Computed values

amorphous SiO₂ surface model (OH coverage = 4.1 nm⁻²), band of the antisymmetric Hf-O stretch of OH bonded to Hf (mixed with the motion of the slab's own bonds; one mode per cell) at the reacting site before the step O-H* + O-Hf(OH)3* → (O)2Hf(OH)2* + H2O (earlier: HfCl4 binds at O-H and loses Cl as HCl, then H2O replaces the grafted group's Cl with OH, releasing HCl (three times)), 1.5 nm² surface cell / rev-vdW-DF2 (remark: such values missed their lab check in r2SCAN+rVV10; one small patch, and a learned potential made the glass; less sure, as it couples to atoms that were held) / wave number (harmonic): 684 cm⁻¹